[DFT-r2SCAN] InP (F-43m), in biaxial tension in (111), equal strains in the plane, free along its normal: length of the most stretched In–P bond at 10% biaxial strain = 2.740 angstrom, length of the most stretched In–P bond at 12% biaxial strain = 2.781 angstrom, length of the most stretched In–P bond at 14% biaxial strain = 2.823 angstrom, length of the most stretched In–P bond at 16% biaxial strain = 2.866 angstrom, length of the most stretched In–P bond at 18% biaxial strain = 2.910 angstrom, length of the most stretched In–P bond at 20% biaxial strain = 2.954 angstrom